First-principles data

According to r2SCAN, the (110) surface of AuLa₅ (P4/mmm) (film 7.9 angstroms in thickness) has a work function of 2.88 eV.